Simulation summary

| Formula | System | Method | Average bond distance r(Sn–I) [angstrom] | Mean tin–oxygen distance for inner-sphere water ligands [angstrom] | Number of hydrogen bonds donated to outer-sphere water molecules | Number of H-bonds accepted by the solute from the outer waters |
|---|---|---|---|---|---|---|
| aqueous-phase [SnI(H2O)5]+ | pentagonal pyramidal, singlet | B3LYP-D4/C-PCM with 12 explicit outer waters | 2.975 | 2.658 | 10 | 7 |